Relaxed structures from a DFT study of an Al vacancy near the interface of pseudomorphic Al0.5Ga0.5N on GaN(0001)

They can include metastable forms and reference structures, such as a clean host or a free molecule. Learned potentials proposed many of the starting structures, and made any amorphous part.

A periodic cell (Al79Ga240N320, charge +4, net moment 1 μB), relaxed in HSE06:
639
Lattice="12.7344 11.0283 0 -12.7344 11.0283 0 0 0 25.6158" pbc="T T T"
N 0.003 1.84 0.727
N -4.777 4.595 0.681
N -1.589 4.597 0.726
N 1.593 4.593 0.684
N 4.78 4.596 0.733
N 6.366 7.35 0.687
N -6.369 7.352 0.684
N -3.182 7.354 0.728
N -0.001 7.352 0.683
N 3.188 7.353 0.73
N -11.14 10.111 0.729
N -7.96 10.111 0.686
N -4.773 10.113 0.73
N -1.594 10.11 0.685
N 1.594 10.111 0.729
N 4.774 10.108 0.684
N 7.961 10.111 0.729
N 11.141 10.108 0.685
N -9.55 12.866 0.686
N -6.364 12.87 0.733
N -3.187 12.867 0.688
N 0.001 12.868 0.73
N 3.181 12.866 0.684
N 6.369 12.868 0.726
N 9.549 12.866 0.681
N -4.778 15.622 0.691
N -1.592 15.624 0.733
N 1.588 15.623 0.685
N 4.777 15.625 0.727
N -3.183 18.381 0.732
N -0.003 18.379 0.686
N 3.185 18.382 0.729
Ga -3.189 3.674 1.333
Ga 0.004 3.679 1.346
Ga 3.179 3.674 1.338
Ga -4.781 6.43 1.334
Ga -1.587 6.436 1.347
Ga 1.586 6.431 1.334
Ga -9.546 9.193 1.349
Ga -6.372 9.187 1.335
Ga -3.178 9.193 1.349
Ga -0.005 9.188 1.336
Ga 3.188 9.195 1.348
Ga 6.362 9.19 1.335
Ga -7.963 11.945 1.339
Ga -1.596 11.945 1.338
Ga 4.77 11.947 1.335
Ga 11.137 11.946 1.334
Ga -11.138 11.95 1.348
Ga 7.964 11.953 1.347
Ga -3.188 14.702 1.343
Ga 3.178 14.702 1.336
Ga 6.372 14.708 1.347
Ga -4.78 17.459 1.342
Ga 1.587 17.459 1.337
Ga 4.78 17.464 1.349
Ga -0.005 20.216 1.337
Ga 4.78 6.437 1.353
Ga 9.556 9.195 1.35
Ga -4.77 11.95 1.354
Ga 1.597 11.951 1.35
Ga -6.362 14.707 1.358
Ga 0.006 14.707 1.352
Ga -1.586 17.465 1.352
N -3.189 3.676 3.293
N -0.001 3.678 3.302
N 3.181 3.677 3.303
N -4.78 6.433 3.295
N -1.593 6.435 3.303
N 1.586 6.434 3.295
N 4.774 6.434 3.312
N -9.552 9.192 3.306
N -6.371 9.19 3.298
N -3.184 9.193 3.306
N -0.006 9.191 3.297
N 3.182 9.194 3.304
N 6.362 9.192 3.297
N 9.55 9.193 3.306
N -11.143 11.949 3.304
N -7.961 11.948 3.304
N -1.597 11.948 3.3
N 4.77 11.949 3.295
N 11.138 11.948 3.295
N -4.777 11.95 3.314
N 1.589 11.951 3.306
N 7.958 11.951 3.302
N -6.367 14.706 3.319
N -3.19 14.705 3.308
N -0.002 14.707 3.308
N 3.177 14.705 3.297
N 6.365 14.707 3.302
N -4.779 17.46 3.307
N -1.592 17.463 3.309
N 1.586 17.461 3.299
N 4.774 17.463 3.304
N -0.004 20.217 3.298
Ga -0.005 1.839 3.924
Ga -4.778 4.596 3.927
Ga -1.598 4.596 3.923
Ga 1.586 4.598 3.926
Ga 4.771 4.596 3.931
Ga -6.369 7.351 3.928
Ga -3.188 7.351 3.924
Ga -0.005 7.355 3.927
Ga 3.175 7.356 3.923
Ga 6.365 7.359 3.928
Ga -11.147 10.108 3.926
Ga -7.961 10.106 3.929
Ga -4.779 10.106 3.927
Ga -1.594 10.111 3.931
Ga 1.586 10.112 3.926
Ga 4.772 10.115 3.927
Ga 7.956 10.114 3.924
Ga 11.142 10.113 3.928
Ga -9.555 12.866 3.928
Ga -6.37 12.865 3.935
Ga -3.183 12.866 3.933
Ga -0.004 12.868 3.931
Ga 3.181 12.87 3.93
Ga 6.363 12.869 3.924
Ga 9.548 12.869 3.927
Ga -4.777 15.626 3.939
Ga -1.593 15.625 3.93
Ga 1.59 15.625 3.933
Ga 4.771 15.623 3.926
Ga -3.183 18.384 3.928
Ga -0.001 18.382 3.932
Ga 3.18 18.379 3.927
N -0.006 1.84 5.887
N -4.782 4.596 5.888
N -1.599 4.596 5.886
N 1.583 4.599 5.89
N 4.77 4.596 5.91
N -6.373 7.352 5.891
N -3.19 7.352 5.888
N -0.007 7.356 5.89
N 3.173 7.358 5.888
N 6.362 7.36 5.894
N -11.149 10.108 5.89
N -7.965 10.106 5.893
N -4.781 10.108 5.894
N -1.598 10.113 5.896
N 1.583 10.114 5.889
N 4.768 10.116 5.889
N 7.954 10.114 5.887
N 11.14 10.113 5.89
N -9.558 12.865 5.893
N -6.372 12.868 5.915
N -3.187 12.868 5.901
N -0.009 12.87 5.898
N 3.176 12.87 5.891
N 6.361 12.869 5.887
N 9.546 12.869 5.888
N -4.782 15.625 5.917
N -1.597 15.625 5.897
N 1.583 15.624 5.896
N 4.768 15.624 5.889
N -3.185 18.384 5.895
N -0.006 18.38 5.896
N 3.176 18.379 5.89
Ga -3.191 3.678 6.512
Ga -0.012 3.677 6.51
Ga 3.165 3.674 6.503
Ga -4.781 6.432 6.513
Ga -1.599 6.433 6.511
Ga 1.581 6.438 6.51
Ga 4.764 6.449 6.499
Ga -9.56 9.185 6.513
Ga -6.373 9.185 6.514
Ga -3.187 9.185 6.514
Ga -0.005 9.193 6.514
Ga 3.175 9.2 6.51
Ga 6.361 9.206 6.508
Ga 9.546 9.2 6.51
Ga -11.155 11.944 6.511
Ga -7.973 11.938 6.506
Ga -4.771 11.939 6.511
Ga -1.594 11.947 6.522
Ga 1.586 11.952 6.516
Ga 4.769 11.956 6.513
Ga 7.953 11.954 6.512
Ga 11.135 11.951 6.512
Ga -6.374 14.706 6.518
Ga -3.178 14.703 6.513
Ga -0.005 14.707 6.524
Ga 3.178 14.707 6.517
Ga 6.36 14.707 6.514
Ga -4.779 17.478 6.505
Ga -1.594 17.462 6.52
Ga 1.587 17.461 6.518
Ga 4.769 17.459 6.514
Ga -0.006 20.219 6.515
N -3.193 3.678 8.475
N -0.013 3.676 8.477
N 3.16 3.672 8.477
N -4.783 6.433 8.476
N -1.599 6.433 8.477
N 1.582 6.437 8.477
N 4.759 6.452 8.475
N -9.563 9.185 8.482
N -6.374 9.187 8.481
N -3.188 9.186 8.482
N -0.008 9.194 8.479
N 3.173 9.202 8.478
N 6.358 9.206 8.473
N 9.544 9.203 8.478
N -11.153 11.945 8.48
N -7.976 11.937 8.482
N -4.77 11.939 8.494
N -1.603 11.951 8.495
N 1.58 11.954 8.483
N 4.766 11.957 8.476
N 7.951 11.954 8.478
N 11.135 11.952 8.475
N -3.184 14.702 8.493
N -0.017 14.709 8.499
N 3.171 14.709 8.481
N 6.357 14.708 8.479
N -4.781 17.484 8.482
N -1.6 17.456 8.495
N 1.581 17.46 8.483
N 4.766 17.461 8.48
N -0.009 20.217 8.48
N -6.376 14.707 8.554
Ga 4.718 4.626 9.042
Ga -4.743 15.658 9.046
Ga -0.013 1.839 9.1
Ga -4.785 4.595 9.101
Ga -1.608 4.595 9.101
Ga 1.564 4.603 9.093
Ga -6.374 7.343 9.101
Ga -3.193 7.343 9.102
Ga -0.014 7.357 9.098
Ga 3.158 7.372 9.095
Ga 6.352 7.38 9.08
Ga -11.154 10.104 9.102
Ga -7.971 10.088 9.097
Ga -4.779 10.086 9.102
Ga -1.598 10.107 9.102
Ga 1.578 10.118 9.102
Ga 4.765 10.126 9.096
Ga 7.952 10.123 9.1
Ga 11.14 10.12 9.099
Ga -6.376 12.815 9.051
Ga -9.57 12.86 9.093
Ga -3.183 12.867 9.115
Ga -0.006 12.868 9.112
Ga 3.176 12.873 9.103
Ga 6.358 12.873 9.104
Ga 9.543 12.872 9.1
Ga -1.598 15.625 9.128
Ga 1.585 15.625 9.11
Ga 4.765 15.622 9.106
Ga -3.177 18.404 9.094
Ga -0.003 18.383 9.107
Ga 3.174 18.372 9.105
N 6.346 7.375 11.048
N -0.006 1.838 11.068
N -4.784 4.595 11.064
N -1.605 4.594 11.067
N 1.58 4.601 11.064
N 4.738 4.613 11.079
N -6.375 7.346 11.066
N -3.194 7.345 11.069
N -0.009 7.356 11.064
N 3.164 7.362 11.069
N -11.152 10.106 11.071
N -7.965 10.102 11.068
N -4.786 10.097 11.075
N -1.601 10.113 11.07
N 1.575 10.117 11.07
N 4.763 10.124 11.062
N 7.949 10.116 11.071
N 11.143 10.118 11.064
N -6.376 12.846 11.091
N -9.556 12.867 11.068
N -3.2 12.885 11.111
N -0.017 12.87 11.082
N 3.171 12.873 11.066
N 6.356 12.869 11.07
N 9.547 12.871 11.064
N -1.645 15.612 11.132
N 1.569 15.623 11.077
N 4.759 15.62 11.072
N -4.783 15.656 11.09
N -3.184 18.395 11.063
N -0.011 18.378 11.075
N 3.169 18.372 11.072
Ga -6.386 14.711 11.23
Ga -4.791 17.512 11.644
Ga -3.198 3.677 11.701
Ga -0.021 3.675 11.682
Ga 3.143 3.666 11.672
Ga -4.785 6.424 11.703
Ga -1.599 6.429 11.689
Ga 1.572 6.439 11.691
Ga 4.76 6.473 11.657
Ga -9.567 9.176 11.685
Ga -6.379 9.169 11.697
Ga -3.181 9.174 11.686
Ga -0.008 9.189 11.699
Ga 3.172 9.213 11.679
Ga 6.351 9.223 11.69
Ga 9.55 9.216 11.682
Ga -11.161 11.94 11.689
Ga -7.991 11.923 11.677
Ga -4.767 11.918 11.678
Ga -1.589 11.939 11.703
Ga 1.587 11.955 11.694
Ga 4.763 11.963 11.7
Ga 7.953 11.963 11.69
Ga 11.131 11.954 11.699
Ga -3.239 14.708 11.731
Ga -0.014 14.703 11.705
Ga 3.169 14.706 11.705
Ga 6.358 14.709 11.693
Ga -1.599 17.472 11.696
Ga 1.58 17.457 11.707
Ga 4.767 17.455 11.693
Ga -0.012 20.219 11.701
N 0.013 3.687 13.642
N -1.558 6.441 13.649
N 4.798 6.48 13.633
N -9.543 9.189 13.645
N -3.138 9.184 13.648
N 3.206 9.232 13.643
N 9.588 9.249 13.648
N -4.73 11.916 13.65
N -4.809 17.789 13.577
N -3.222 3.661 13.673
N 3.135 3.65 13.66
N -4.809 6.412 13.675
N 1.562 6.413 13.672
N -6.406 9.159 13.676
N -0.024 9.166 13.672
N 6.315 9.218 13.67
N -8.006 11.906 13.663
N -1.617 11.917 13.679
N 11.114 11.943 13.671
N -11.11 11.964 13.65
N 1.613 11.973 13.655
N 4.734 11.951 13.672
N 7.985 11.978 13.65
N -0.01 14.72 13.67
N 3.136 14.691 13.676
N 6.389 14.727 13.651
N 1.546 17.438 13.68
N -1.573 17.479 13.668
N 4.795 17.474 13.652
N -0.037 20.203 13.676
N -3.337 14.682 13.856
Ga -0.005 1.839 14.27
Al -4.784 4.59 14.257
Ga -1.608 4.591 14.271
Al 1.521 4.599 14.253
Al -6.376 7.324 14.259
Ga -3.178 7.323 14.273
Al -0.013 7.348 14.256
Ga 3.127 7.42 14.27
Al 6.306 7.438 14.264
Al -7.994 10.032 14.258
Ga -4.753 10.002 14.28
Ga -11.149 10.105 14.272
Al -1.579 10.078 14.26
Ga 1.58 10.127 14.273
Ga 7.959 10.141 14.263
Al 11.156 10.137 14.254
Al 4.754 10.151 14.251
Al -3.163 12.73 14.315
Al -9.571 12.848 14.268
Ga 0.008 12.863 14.287
Al 3.175 12.878 14.259
Ga 6.364 12.88 14.27
Al 9.547 12.874 14.255
Al 1.587 15.622 14.263
Ga 4.77 15.62 14.272
Ga -1.546 15.673 14.341
Al 0.011 18.391 14.264
Ga 3.176 18.36 14.274
Ga -3.123 18.452 14.273
Ga 4.437 4.8 14.356
Ga -6.361 12.455 14.373
N -4.564 14.972 14.449
N -4.646 15.144 15.695
N 1.575 4.572 16.144
N 6.332 7.343 16.148
N -7.991 10.075 16.148
N 4.733 10.101 16.148
N 11.132 10.109 16.15
N 0.039 1.859 16.226
N -4.805 4.572 16.153
N -1.556 4.606 16.226
N 4.831 4.611 16.183
N -6.399 7.324 16.154
N -0.022 7.32 16.151
N -3.15 7.354 16.228
N 3.227 7.363 16.22
N -11.107 10.124 16.228
N -4.742 10.099 16.228
N -1.611 10.06 16.153
N 1.623 10.12 16.229
N 7.993 10.129 16.228
N -9.575 12.841 16.153
N -6.339 12.824 16.213
N -3.18 12.768 16.179
N 3.15 12.85 16.155
N 9.524 12.849 16.152
N 0.036 12.875 16.241
N 6.396 12.883 16.228
N 1.57 15.604 16.157
N 4.806 15.636 16.229
N -3.124 18.422 16.226
N -0.029 18.366 16.159
N 3.212 18.391 16.23
N -1.517 15.65 16.264
Al -6.404 14.63 16.718
Ga 3.14 3.637 16.828
Ga -3.192 3.673 16.805
Al 0.001 3.676 16.802
Ga -4.782 6.416 16.807
Al -1.582 6.426 16.802
Ga 1.581 6.425 16.81
Al 4.783 6.46 16.827
Al -9.552 9.176 16.806
Ga -6.378 9.156 16.815
Al -3.164 9.164 16.809
Ga 0.005 9.164 16.812
Al 3.187 9.2 16.806
Ga 6.338 9.268 16.816
Al 9.591 9.263 16.806
Al -11.148 11.94 16.804
Ga -8.013 11.891 16.838
Al -4.733 11.891 16.84
Ga -1.546 11.881 16.833
Al 1.612 11.944 16.808
Ga 4.764 11.964 16.809
Al 7.968 11.97 16.8
Ga 11.14 11.962 16.808
Ga -3.024 14.595 16.814
Al 0.057 14.694 16.824
Ga 3.187 14.7 16.81
Al 6.376 14.709 16.8
Al -1.552 17.476 16.834
Ga 1.592 17.453 16.812
Al 4.782 17.455 16.802
Ga 0.002 20.219 16.812
Ga -4.768 17.828 16.904
N -6.294 14.733 18.584
N 0.048 3.696 18.688
N -1.55 6.449 18.69
N 4.82 6.448 18.689
N -9.51 9.211 18.692
N -3.143 9.205 18.694
N 3.226 9.203 18.691
N 9.592 9.212 18.689
N -11.098 11.969 18.689
N -4.734 11.957 18.7
N 1.633 11.961 18.695
N 7.999 11.966 18.689
N -3.209 14.682 18.722
N 0.043 14.718 18.704
N 6.406 14.722 18.691
N -4.798 17.449 18.741
N -1.549 17.484 18.707
N 4.813 17.479 18.692
N -3.208 3.658 18.759
N 3.174 3.657 18.755
N -4.802 6.413 18.76
N 1.571 6.411 18.757
N -6.395 9.169 18.762
N -0.023 9.165 18.762
N 6.341 9.17 18.756
N -7.98 11.93 18.764
N -1.611 11.919 18.772
N 4.749 11.927 18.76
N 11.119 11.932 18.759
N 3.157 14.684 18.763
N 1.565 17.442 18.764
N -0.025 20.202 18.762
Ga 0.015 1.845 19.343
Al -4.777 4.589 19.337
Ga -1.578 4.598 19.34
Al 1.59 4.593 19.343
Ga 4.803 4.597 19.329
Al -6.369 7.339 19.341
Ga -3.17 7.346 19.343
Al -0.003 7.343 19.341
Ga 3.187 7.36 19.349
Ga -11.126 10.114 19.345
Al -7.959 10.093 19.349
Al -1.589 10.091 19.35
Ga 1.604 10.111 19.346
Al 4.767 10.113 19.345
Ga 7.975 10.127 19.349
Al 11.151 10.116 19.344
Al -3.176 12.845 19.346
Al -9.555 12.857 19.349
Ga -6.344 12.866 19.332
Al 3.184 12.863 19.342
Ga 6.38 12.875 19.341
Al 9.551 12.867 19.338
Al -4.765 15.612 19.314
Al 1.6 15.62 19.348
Ga 4.791 15.626 19.341
Al 0.014 18.383 19.35
Ga 3.201 18.382 19.344
Al 6.343 7.362 19.362
Ga -4.76 10.091 19.354
Ga 0.024 12.863 19.355
Ga -1.56 15.63 19.352
Ga -3.131 18.407 19.373
N -4.805 4.574 21.224
N 1.569 4.572 21.224
N -6.398 7.332 21.226
N -0.027 7.328 21.226
N 6.34 7.33 21.228
N -7.988 10.091 21.229
N -1.622 10.086 21.231
N 4.746 10.086 21.226
N 11.111 10.088 21.227
N -9.578 12.847 21.226
N -3.213 12.85 21.221
N 3.153 12.844 21.227
N 9.521 12.845 21.224
N -4.805 15.604 21.192
N 1.56 15.603 21.231
N -0.031 18.361 21.231
N 0.037 1.855 21.294
N -1.554 4.611 21.293
N 4.824 4.608 21.273
N -3.148 7.368 21.295
N 3.223 7.365 21.294
N -11.107 10.128 21.296
N -4.74 10.126 21.298
N 1.628 10.123 21.296
N 7.994 10.125 21.295
N -6.329 12.894 21.275
N 0.035 12.881 21.301
N 6.402 12.882 21.294
N -1.561 15.639 21.294
N 4.809 15.64 21.295
N -3.15 18.397 21.302
N 3.218 18.399 21.296
Ga -3.19 3.67 21.869
Al 0.011 3.678 21.872
Ga 3.182 3.669 21.872
Ga -4.781 6.424 21.871
Al -1.582 6.434 21.872
Ga 1.585 6.425 21.875
Al 4.785 6.433 21.874
Al -9.541 9.193 21.876
Ga -6.373 9.179 21.877
Al -3.173 9.188 21.877
Ga -0.004 9.18 21.876
Al 3.194 9.192 21.876
Ga 6.361 9.19 21.88
Al 9.562 9.201 21.881
Al -11.133 11.95 21.875
Ga -7.963 11.941 21.873
Al -4.764 11.949 21.871
Ga -1.594 11.937 21.877
Al 1.605 11.948 21.877
Ga 4.77 11.943 21.873
Ga 11.136 11.944 21.872
Al 7.969 11.954 21.873
Al -6.351 14.708 21.873
Ga -3.189 14.697 21.875
Al 0.014 14.705 21.878
Ga 3.18 14.697 21.874
Al 6.377 14.708 21.871
Ga -4.781 17.452 21.878
Al -1.576 17.464 21.882
Ga 1.589 17.455 21.877
Al 4.785 17.463 21.873
Ga -0.005 20.215 21.877
N -3.214 3.656 23.822
N 0.041 3.697 23.761
N 3.159 3.658 23.821
N -4.807 6.414 23.823
N 1.563 6.413 23.825
N 4.815 6.449 23.76
N -1.553 6.453 23.761
N -9.512 9.212 23.764
N -6.398 9.172 23.827
N -3.147 9.211 23.765
N -0.031 9.17 23.826
N 3.222 9.208 23.763
N 6.337 9.168 23.826
N 9.589 9.21 23.766
N -7.985 11.931 23.822
N -1.625 11.929 23.826
N 4.744 11.926 23.824
N 11.113 11.928 23.823
N -11.102 11.969 23.763
N -4.739 11.97 23.759
N 1.629 11.966 23.765
N 7.997 11.966 23.761
N -6.325 14.726 23.758
N -3.218 14.687 23.822
N 0.035 14.725 23.765
N 3.151 14.684 23.825
N 6.405 14.724 23.761
N -4.806 17.438 23.823
N 1.561 17.443 23.827
N -1.555 17.481 23.766
N 4.813 17.482 23.762
N -0.031 20.2 23.826
Ga 0.009 1.842 24.395
Al -4.777 4.593 24.401
Ga -1.584 4.598 24.393
Al 1.592 4.593 24.404
Ga 4.786 4.597 24.401
Al -6.369 7.349 24.404
Al -0.002 7.35 24.404
Al 6.366 7.349 24.407
Ga -3.176 7.354 24.395
Ga 3.192 7.355 24.397
Ga -11.133 10.113 24.397
Al -7.959 10.108 24.405
Ga -4.767 10.112 24.397
Al -1.594 10.106 24.405
Ga 1.6 10.112 24.397
Al 4.773 10.108 24.405
Ga 7.967 10.115 24.399
Al 11.143 10.109 24.406
Al -9.55 12.865 24.404
Ga -6.357 12.87 24.4
Al -3.186 12.864 24.407
Ga 0.008 12.869 24.398
Al 3.182 12.864 24.404
Ga 6.375 12.871 24.394
Al 9.55 12.865 24.402
Al -4.776 15.621 24.412
Ga -1.583 15.626 24.401
Al 1.591 15.621 24.405
Ga 4.784 15.626 24.395
Ga -3.174 18.384 24.401
Al 0 18.379 24.407
Ga 3.193 18.384 24.397
